| crystal | symmetry | system | method | result |
|---|---|---|---|---|
| Ca2Ag | - | (10-10) film, about 7 Å thick | HSEsol | density of states within about 0.2 eV of the Fermi energy 0.726 states/eV per atom |
| ScHf4Rh5 | P4/mmm, #123 | (110) slab, 6.9-Å-thick slab | hybrid DFT (HSE06) | workfunction 4.12 eV |
| Mg3Pt4Cd | Fmmm | - | BLYP | density of states within about 0.4 eV of the Fermi energy 0.232 states/eV per atom |
| YCo2AlC | Cmcm, #63 | - | DFT (r2SCAN) | a-axis length 3.809 Å; b-axis lattice constant 10.54 Å; unit cell dimension c 6.774 Å; density 6.005 g/cm³; average nearest-neighbor distance 2.043 Å; shortest nearest-neighbor distance 1.734 Å |